Hg2GeTe4 [I-4], Au substituting for Hg (site 2 of 2), 1 in 10 | r2SCAN | lattice constant a: 6.150 angstrom | c: 12.26 angstrom | mean distance between the dopant and its 4 nearest neighbours: 2.725 angstrom | volumetric strain based on volume per atom: -1.383 %
Co7Fe8Ni [I4/mmm], neutral antisite Ni on the Co sublattice (NiCo) (site 3 of 4), 32-atom cell, from the pure elements | MACE-MPA-0 (machine-learned potential) | E_form: 0.3 eV
C2SiTi [P-4m2], neutral vacant C site (VC) (next to 2 Si and 2 Ti), 32-atom cell | PBEsol (remark: doubtful) | M_tot per cell: 0.217 μ_B | maximum spin magnetic moment on a single atom: 0.027 μ_B
AuInNiSn (010) surface [C2/m], 6.2 Å film | vdW-DF-cx (remark: doubtful: it includes the strain energy of another functional's geometry) | surface energy: 1.3 J m-2
As3Hf8Ni4P [Cm] | r2SCAN+rVV10 | density of states within about 0.4 eV of the Fermi energy: 0.578 states/eV per atom
HfPTe [Immm] | MACE-MPA-0 (machine-learned potential) | bulk modulus B: 55 GPa
Fr2Se3 [Cmc21] | PBEsol | bulk modulus B: 11 GPa
AlAs3BGa [Cm], neutral B self-interstitial (B_{i}), 36-atom cell | OFR2 (remark: doubtful) | M_tot per cell: 0.445 μ_B | maximum spin magnetic moment on a single atom: 0.028 μ_B